{"compound": "trigonal Pd9Ca3B2As", "space_group": "#164", "method": "r²SCAN", "Fermi-level density of states [per eV per atom]": 0.18}
{"compound": "orthorhombic Cr3Mo3Ge2", "space_group": "#25", "method": "r²SCAN", "Fermi-level density of states [per eV per atom]": 0.58}
{"compound": "monoclinic IrNi3Hf4", "space_group": "#6", "method": "r²SCAN", "Fermi-level density of states [per eV per atom]": 0.63}
{"compound": "Sr5Pd2Ag", "space_group": "I4/mcm", "method": "r²SCAN", "Fermi-level density of states [per eV per atom]": 0.70}